PBEsol run on monoclinic CN2NbW2 [Pm] finished: density of states within about 0.2 eV of the Fermi level = 0.344 states/eV per atom
PBE run on NbCo2 [Fd-3m] finished: density of states within about 0.2 eV of the Fermi level = 1.555 states/eV per atom
optB88-vdW run on hexagonal Ba3C [P6_3/mcm] finished: density of states within about 0.2 eV of the Fermi level = 0.906 states/eV per atom
PBE run on monoclinic PdPt3Si4 [Pm], lattice fixed to that of PdNi3Si4 finished: density of states within about 0.2 eV of the Fermi level = 0.213 states/eV per atom
PBEsol run on B2 ruthenium monoaluminide finished: density of states within about 0.2 eV of the Fermi level = 0.779 states/eV per atom, mean Fermi velocity = 5.659 10⁵ m/s
PBEsol run on rhombohedral AlMg [R-3m], ε_[1-100] = -2%, uniaxial finished: density of states within about 0.2 eV of the Fermi level = 0.424 states/eV per atom, mean Fermi velocity = 11.44 10⁵ m/s, energy relative to the unstrained cell = 1.765 meV/atom, uniaxial stress, positive in tension = -1.631 GPa
LDA run on Pb2CuN2 [I4/mmm], on the lattice of Pb2ZnN2 finished: density of states within about 0.2 eV of the Fermi level = 0.348 states/eV per atom
LDA run on orthorhombic Al4Co [Ccce] finished: density of states within about 0.2 eV of the Fermi level = 0.663 states/eV per atom
PBE run on CsCl-type RuTi, at 4 GPa finished: density of states within about 0.2 eV of the Fermi level = 0.267 states/eV per atom, mean Fermi velocity = 6.704 10⁵ m/s
r²SCAN run on AgAl [Pmmn] finished: density of states within about 0.2 eV of the Fermi level = 0.208 states/eV per atom, mean Fermi velocity = 9.974 10⁵ m/s
r²SCAN run on orthorhombic HfSi4TaTi2 [Pmmm] finished: density of states within about 0.2 eV of the Fermi level = 0.534 states/eV per atom
optB88-vdW run on NbO2 [I41/amd], at 9 GPa finished: density of states within about 0.2 eV of the Fermi level = 0.234 states/eV per atom